Computed values

Task: estimate the DFT-r2SCAN result for an O atom (bonded to 1 In, 1 Ga and 1 Zn; 2.78 Å from the defect) at interstitial H (charge -1; as a hydroxyl; nearest metals Ga at 2.2 Å, Ga at 2.5 Å, Ga at 2.7 Å, Zn at 2.8 Å and In at 3.0 Å) in amorphous InGaZnO4 (remark: not checked against measurements; a learned potential made the glass; metals trap two of the electrons, and in HSE06 such forms are almost never as stable as charge +1; includes a lasting rearrangement of the glass; without the cell's charged background, about 0.2 eV higher per unit of positive charge; with the core hole its sign may differ).
Answer: initial-state O 1s core-level binding energy shift relative to the O average in the defect-free film -0.92 eV and defect-induced initial-state shift in the O 1s binding energy of the same atom -0.53 eV

Q: What does DFT-r2SCAN give for an O atom (bonded to 2 In and 2 Zn; 2.84 Å from the defect) at interstitial H (charge -1; as H on metal; nearest metals Zn at 1.8 Å, In at 1.9 Å, Zn at 2.0 Å, Zn at 3.0 Å and In at 3.1 Å) in amorphous In-Zn oxide (In:Zn = 1:1) (remark: not checked against measurements; a learned potential made the glass; it may ionize in a larger cell; usually not the lowest form at this charge; without the cell's charged background, about 0.2 eV higher per unit of positive charge; with the core hole its sign may differ)?
A: The initial-state O 1s core-level binding energy shift relative to the O average in the defect-free film is -0.18 eV and the defect-induced initial-state shift in the O 1s binding energy of the same atom is -0.20 eV.